Compound	Case	Functional	Remark	Effective U of the defect [eV]
an interstitial O2 molecule in amorphous InGaZnO4	at a site beside a void where it rests at charge 0 as a triplet O2 molecule, with O bonded to no metal, and O bonded to no metal	HSE06 (relaxed in HSE06)	a learned potential made the glass; not checked against measurements, and a related check on crystals missed; one site in one model	0.92